Simulation summary

- Ga3AlP4 (P3m1): PET-OMat-S (machine-learned potential) atomic volume 20.9 Å³/atom
- TiNbCu6 (Pmm2): PET-OMAD-S (machine-learned potential) Hill-averaged shear modulus GH 60.96 GPa, isotropic Young's modulus in the Voigt–Reuss–Hill (VRH) scheme 161.7 GPa, νH 0.327, speed of sound (longitudinal, polycrystalline) 5.266 km s⁻¹, shear sound speed (polycrystalline) 2.672 km s⁻¹, θD from the mean sound velocity 382.3 K
- CsRbZrF6 (P-3m1), -0.75% uniaxial strain along [1-100]: MACE-MPA-0 (machine-learned potential) strain-induced change in total energy 0.090 meV atom⁻¹, tension-positive uniaxial stress -0.186 GPa
- ordered Na0.5Li0.5MnS2 (Pm, monoclinic): GGA-PBE lattice constant a 6.609 Å, cell parameter along the b axis 3.887 Å, c-axis lattice parameter 6.799 Å, mass per unit volume 2.548 g/cm3, average distance from each atom to its closest neighbor 2.304 Å, cell angle beta (conventional cell) 90.77 deg